Simulation summary

Ge in place of one Si atom in the top plane of the Si-terminated tetragonal MoSi2(112) surface by RPBE on rescaled rev-vdW-DF2 geometries (remark: the same calculation in rev-vdW-DF2 missed its lab check on pure metals) => E_f(Ge_Si) with respect to solid Ge and Si -0.16 eV, segregation energy relative to the equivalent site 4.4 Å below the surface (negative if this site is favored) -0.82 eV
B in place of one Ru atom in the top plane of the Ru(10-10) surface by rev-vdW-DF2 (remark: this method missed its lab check on pure metals) => ΔE for host + BH3(g) → host with B in place of one Ru + 3/2 H2(g) + Ru(s) -1.29 eV, segregation energy relative to the equivalent site 4.6 Å below the surface (negative if this site is favored) -2.22 eV
Mn_Cu in Cu(110) (site depth 3.7 Å) by rev-vdW-DF2 (remark: this method missed its lab check on pure metals) => substitution energy E_sub (references: gas-phase Mn atom, bulk solid Cu) -3.38 eV
Zr_Mo in Mo(110) (site depth 2.1 Å) by BEEF-vdW on rescaled rev-vdW-DF2 geometries (remark: the same calculation in rev-vdW-DF2 missed its lab check on pure metals) => E_f(Zr_Mo) with respect to solid Zr and Mo -0.16 eV, segregation energy relative to the equivalent site 4.4 Å below the surface (negative if this site is favored) 0.07 eV
Al on Ta's site in amorphous Cu50Ta50, mean over sites by PBEsol on r2SCAN geometries (remark: not checked against measurements; a learned potential made the glass; only 2 sites gave a value) => energy of substitution with Al and Ta chemical potentials taken from the bulk elements -0.40 eV
Pd_Ir in Ir(111) (site depth 4.4 Å) by RPBE on rescaled rev-vdW-DF2 geometries (remark: the same calculation in rev-vdW-DF2 missed its lab check on pure metals) => E_f(Pd_Ir) with respect to solid Pd and Ir 0.44 eV
substitutional I at the Co site 3.8 Å below the Co/Si-terminated CoSi2(110) surface by RPBE on rescaled rev-vdW-DF2 geometries (remark: the same calculation in rev-vdW-DF2 missed its lab check on pure metals) => substitutional defect formation energy E_f (I source: gaseous HI − ½ H2, Co sink: ferromagnetic solid Co) 5.30 eV
As in place of one Si atom 5.4 Å below the Si-terminated C49-TiSi2(021) surface, axes a < c < b by BEEF-vdW on rescaled rev-vdW-DF2 geometries (remark: the same calculation in rev-vdW-DF2 missed its lab check on pure metals; the real surface would probably be partly covered by its own adatoms) => ΔE for host + AsH3(g) → host with As in place of one Si + 3/2 H2(g) + Si(s) -0.33 eV
Ni in place of one Rh atom 4.5 Å below the stepped Rh(211) surface by BEEF-vdW on rescaled rev-vdW-DF2 geometries (remark: the same calculation in rev-vdW-DF2 missed its lab check on pure metals) => E_f(Ni_Rh) referenced to solid Rh and FM bulk Ni 0.21 eV
Ni/Si-terminated NiSi(111) slab with Al substituted for one of its top-layer Si atoms, axis convention b < a < c by RPBE on rescaled rev-vdW-DF2 geometries (remark: the same calculation in rev-vdW-DF2 missed its lab check on pure metals) => E_f(Al_Si) with respect to solid Al and Si -0.09 eV, segregation energy relative to the equivalent site 4.9 Å below the surface (negative if this site is favored) 0.01 eV
Br in place of one Si atom 0.5 Å below the Si-terminated tetragonal WSi2(112) surface, Br relaxes off the site by rev-vdW-DF2 (remark: this method missed its lab check on pure metals) => substitution energy of Br for Si (Br referenced to gas-phase HBr minus ½ H2, Si to solid Si) -0.58 eV, segregation energy relative to the equivalent site 4.4 Å below the surface (negative if this site is favored) -4.44 eV
Al/Ru-terminated RuAl(110) with one Ru atom 2.1 Å below the surface replaced by Ge by rev-vdW-DF2 (remark: this method missed its lab check on pure metals) => E_f(Ge_Ru) with respect to solid Ge and Ru 0.42 eV, segregation energy relative to the equivalent site 4.2 Å below the surface (negative if this site is favored) -0.59 eV
N_W in W(110) (site depth 4.4 Å), N displaced from the lattice site after relaxation by r2SCAN+rVV10 on rescaled rev-vdW-DF2 geometries (remark: the same calculation in rev-vdW-DF2 missed its lab check on pure metals) => ΔE for host + NH3(g) → host with N in place of one W + 3/2 H2(g) + W(s) 3.31 eV